Computed values

r2SCAN+rVV10 run on (NH4)4P2O7 [C2/c, no. 15] finished: G = 9.9 GPa, E-modulus = 27.6 GPa, Poisson's coefficient ν = 0.39, crystal density = 1.65 g/cm³, incompressibility K = 41.4 GPa, universal anisotropy index A^U = 0.88 [expt.: density = 1.61 g/cm³]
r2SCAN+rVV10 run on BaBi3 [C2/m, no. 12] finished: G = 17.2 GPa, E-modulus = 43.4 GPa, Poisson's coefficient ν = 0.26, crystal density = 8.52 g/cm³, incompressibility K = 30.8 GPa, universal anisotropy index A^U = 0.48